Within r2SCAN, BaIn2Ge2 (space group I4/mmm) is found to have a theoretical bandgap of 0.00 eV.
PSU2 (space group R-3m, no. 166) was studied in r2SCAN, where its imaginary part of the dielectric constant due to interband transitions at 0.5 eV equals 31, its imaginary part of the dielectric constant due to interband transitions at 0.75 eV equals 22, its imaginary part of the dielectric constant due to interband transitions at 1 eV equals 17, its imaginary part of the dielectric constant due to interband transitions at 1.25 eV equals 14, its imaginary part of the dielectric constant due to interband transitions at 1.5 eV equals 11 and its imaginary part of the dielectric constant due to interband transitions at 2 eV equals 7.8.
AlCaPd (space group Pbcm, no. 57) was studied in r2SCAN, where its closest Pd–Al contact distance equals 2.57 angstrom and its closest Ca–Pd contact distance equals 2.96 angstrom.
Within r2SCAN, L12 Ir3Ta is found to have an incompressibility of 351 GPa.
AgLaNi4 (space group F-43m, no. 216) was studied in r2SCAN, where its m(La) equals -0.07 μ_B and its m(Ni) equals 0.44 μ_B.
Within r2SCAN, Ca2MnPt3Si4 (space group P-4m2, no. 115) is found to have a largest local spin moment inside an integration sphere of 3.41 μ_B.
Within r2SCAN+U, Cr3O8Sr2 (space group P-1, no. 2) is found to have a volume per atom of 12.7 Å3/atom.
La5Ir2Ge (space group I4/mcm) was studied in r2SCAN, where its Ge-site Vzz equals -2.87 ×10²¹ V/m², its EFG asymmetry parameter η at the Ge site equals 0.00, its absolute value of the nuclear quadrupole coupling constant of germanium equals 13.6 MHz and its max. NQR freq. (Ge) equals 2.27 MHz.
Within r2SCAN, Ni5PdS8 (space group F-43m) is found to have a mean Bader charge on nickel atoms of 0.70 e, a mean Bader charge on palladium atoms of 0.32 e and a mean Bader charge on sulfur atoms of -0.48 e.
LiPbNpCl6 (space group P-31c) was studied in r2SCAN+U, where its Pb 6s orbital occupancy per atom equals 2.0, its occupied Pb 6s band center relative to the valence band maximum equals -7.39 eV, its Pb 6p orbital occupancy per atom equals 1.1, its Np 6d orbital occupancy per atom equals 1.6, its Np 5f orbital occupancy per atom equals 4.2 and its occupied Np 5f band center relative to the valence band maximum equals -0.35 eV.
Ag2F6La (space group C2/m, no. 12) was studied in HSE06, where its theoretical bandgap equals 0.00 eV.
B2MgRu (space group Pnma, no. 62) was studied in r2SCAN, where its real relative permittivity (n² − k²) at 633 nm equals 2.6 and its imaginary part of the dielectric function at 633 nm equals 15.